DFT results

At the r²SCAN level, the (001) face of MgMnRh<sub>4</sub>Ga<sub>2</sub> [P4/mmm, no. 123] (terminated by half a layer of MgGa, with 2 Rh beneath) shows a tensile surface stress averaged over directions of 2.2 N/m.
At the r²SCAN level, the (031) surface of Cr8P5 [Amm2] (ending in P over Cr) shows a work function of 4.62 eV.
At the r²SCAN level, the (0001) face of K<sub>2</sub>GeF<sub>6</sub> [P-3m1, no. 164] (K-terminated, with 3 F beneath) shows a tensile surface stress averaged over directions of -0.1 N/m.
According to r²SCAN+rVV10 with HSE06 band edges, a copper vacancy defect in sulvanite Cu<sub>3</sub>NbTe<sub>4</sub> [P-43m, no. 215] has a transition level above valence band (0/-1) of 0.09 eV and a transition level below conduction band (0/-1) of 1.43 eV.
According to r²SCAN+U, the (121) face of orthorhombic perovskite ScCrO<sub>3</sub> (O-terminated, with 2 O, O, O, Sc and Sc beneath) has an outer atoms move out from slab middle (O) of -0.08 Å.
At the r²SCAN level, the (100) face of Ta<sub>2</sub>Si [I4/mcm, no. 140] (terminated by half a layer of Si, with Ta beneath) shows a surface energy of 3.12 J/m2.
At the r²SCAN level, the (110) surface of Sc5Ge2Te2 [Cmce] (ending in half a plane of Sc over Sc and Ge) shows a moment within spheres of topmost atoms (Sc) of 0.58 μB.
At the r²SCAN level, the (101) face of CuScOSe [P4/nmm, no. 129] (Se-terminated, with CuO beneath) shows an outer atoms move out from slab middle (Se) of 0.20 Å.
At the r²SCAN level, the (001) face of monoclinic Na<sub>2</sub>CO<sub>3</sub> (terminated by half a layer of Na, with O beneath, from the bulk band edges) shows an electron affinity of -0.80 eV.
According to r²SCAN+rVV10, the (101) surface of BiAsS3 [Pnma] (ending in S over AsS and S) has a surface energy of 0.34 J/m2.
At the r²SCAN with HSE06 band edges level, sulfur replacing phosphorus in MgP<sub>4</sub> [P2<sub>1</sub>/c, no. 14] (4e Wyckoff site, (x, y, z) = (0.25, 0.21, 0.75)) shows a transition level above valence band (+1/0) of 1.03 eV, a transition level below conduction band (+1/0) of 0.17 eV, a transition level above valence band (0/-1) of 1.17 eV and a transition level below conduction band (0/-1) of 0.03 eV.
At the r²SCAN level, the (001) face of Sc<sub>5</sub>SeS<sub>5</sub> [C2/m, no. 12] (S-terminated, with Sc, S and Sc beneath and, on the other side, Sc-terminated, with S beneath) shows a mean surface energy of 0.98 J/m² and a mean tensile surface stress averaged over directions of 0.4 N/m.
According to HSE, a vanadium vacancy defect in brannerite-type MgV<sub>2</sub>O<sub>6</sub> has a transition level above valence band (-1/-2) of 3.08 eV and a transition level below conduction band (-1/-2) of 1.08 eV.
At the HSE level, a gallium vacancy defect in inverse spinel MgGa<sub>2</sub>O<sub>4</sub> [P4<sub>1</sub>22, no. 91] (site 4b, x/a = 0.5, y/b = 0.24, z/c = 0) shows a transition level above valence band (-2/-3) of 2.57 eV and a transition level below conduction band (-2/-3) of 2.18 eV.
At the r²SCAN with HSE06 band edges level, chlorine replacing fluorine in ZnAu<sub>2</sub>F<sub>8</sub> [P2<sub>1</sub>/c, no. 14] (4e Wyckoff site, (x, y, z) = (0.44, 0.7, 0.28)) shows a transition level above valence band (+1/0) of 1.06 eV and a transition level below conduction band (+1/0) of 2.86 eV.
According to r²SCAN with HSE06 band edges, a tin vacancy defect in TiSnO<sub>4</sub> [Cm, no. 8] (site 2a: 0.68 0 0.65) has a zero phonon line (electron capture at charge 0) of 2.38 eV, a relaxation energy (electron capture at charge 0) of 1.55 eV, a mean phonon energy (electron capture at charge 0) of 72 meV, a lower bound on the Huang Rhys factor (electron capture at charge 0) of 21.6 and a classical barrier to nonradiative capture (electron capture at charge 0) of 0.11 eV.